Simulation summary

| Compound | Method | Remark | Result |
|---|---|---|---|
| Sr0.5Ca0.5HfO3/SrTiO3 on CaZrO3(001) | a dielectric-dependent hybrid + SOC | - | band offset VBM(Sr$_{0.5}$Ca$_{0.5}$HfO$_{3}$) − VBM(SrTiO$_{3}$) -0.764 eV; calculated band gap of Sr$_{0.5}$Ca$_{0.5}$HfO$_{3}$ 6.48 eV; calculated band gap of SrTiO$_{3}$ 3.34 eV |
| Ac(100) on an Al(100) substrate | r²SCAN+rVV10 | - | work of separation 1.97 J m⁻²; shortest nearest-neighbour distance across the interface 3.41 Å; work function difference (Ac minus Al) -1.58 eV |
| I41/amd TaBO4(110) on P-1 CaGe2O5(010) | r²SCAN+rVV10 | - | work of separation 1.26 J m⁻²; shortest nearest-neighbour distance across the interface 1.97 Å; potential step due to the interface dipole 0.615 eV |
| MnF$_{2}$(100) on a rhombohedral Al$_{2}$O$_{3}$(01$\bar{1}$2) substrate | r²SCAN+rVV10 | - | work of separation 1.84 J m⁻²; shortest nearest-neighbour distance across the interface 1.75 Å; potential step due to the interface dipole 0.869 eV |
| bilayer SrPSe$_{3}$ | r²SCAN+rVV10 | - | normal traction–separation stiffness 35.5 GPa/nm; interfacial shear stiffness 7.90 GPa/nm; interlayer distance between facing atomic planes 3.25 Å |
| NbSe$_{2}$(0001)/In$_{2}$Ge$_{2}$O$_{7}$(110) Schottky contact | r²SCAN+rVV10 with HSE06 band edges | this method failed a lab check: a barrier's change between two metals on one substrate | barrier height Φ$_{Bn}$ 1.28 eV; barrier height Φ$_{Bp}$ 2.60 eV |
| BaF$_{2}$(110) deposited on InP(110) | r²SCAN+rVV10 with HSE06 band edges | - | band offset VBM(BaF$_{2}$) − VBM(InP) -5.31 eV; band offset CBM(BaF$_{2}$) − CBM(InP) 2.14 eV |
| t-ZrO$_{2}$(100) deposited on InTaO$_{4}$(110) | r²SCAN+rVV10 with HSE06 band edges | - | band offset VBM(ZrO$_{2}$) − VBM(InTaO$_{4}$) 0.408 eV; band offset CBM(ZrO$_{2}$) − CBM(InTaO$_{4}$) 0.742 eV |
| Sr5Ge3 on Si(001) | r2SCAN meta-GGA | - | interface energy per unit area 0.0894 J m⁻² |
| RuGa$_{2}$(010) on a Ge$_{2}$Sb$_{2}$Te$_{5}$(0001) substrate | r²SCAN+rVV10 | - | work of separation 1.09 J m⁻²; shortest nearest-neighbour distance across the interface 2.65 Å; potential step due to the interface dipole 0.614 eV |
| TaRuSb(110) on a Cu$_{2}$O(110) substrate | r²SCAN+rVV10 | - | shortest nearest-neighbour distance across the interface 2.03 Å |
| I4/mcm SrS2(112) on Fm-3m MgO(100) | r²SCAN+rVV10 | - | work of separation 0.697 J m⁻²; shortest nearest-neighbour distance across the interface 2.53 Å; potential step due to the interface dipole 0.491 eV |